compound & space group & theory & result \\
\hline
double perovskite Lu₂NiMnO₆ & - & r²SCAN+U & one-dimensional rms displacement of Lu atoms at 0 K 0.030 angstrom; one-dimensional rms displacement of Ni atoms at 0 K 0.037 angstrom; one-dimensional rms displacement of Mn atoms at 0 K 0.033 angstrom; one-dimensional rms displacement of O atoms at 0 K 0.053 angstrom \\
AgZn₂InTe₄ & I4̄2m & r²SCAN+rVV10 & one-dimensional rms displacement of Ag atoms at 0 K 0.051 angstrom; one-dimensional rms displacement of Zn atoms at 0 K 0.052 angstrom; one-dimensional rms displacement of In atoms at 0 K 0.043 angstrom; one-dimensional rms displacement of Te atoms at 0 K 0.041 angstrom \\
LiHoGe & P6̄2m & r²SCAN & one-dimensional rms displacement of Li atoms at 0 K 0.084 angstrom; one-dimensional rms displacement of Ho atoms at 0 K 0.034 angstrom; one-dimensional rms displacement of Ge atoms at 0 K 0.041 angstrom \\
CaGaAlSe₄ & P4/nbm & r²SCAN+rVV10 & one-dimensional rms displacement of Ca atoms at 0 K 0.061 angstrom; one-dimensional rms displacement of Ga atoms at 0 K 0.043 angstrom; one-dimensional rms displacement of Al atoms at 0 K 0.053 angstrom; one-dimensional rms displacement of Se atoms at 0 K 0.044 angstrom \\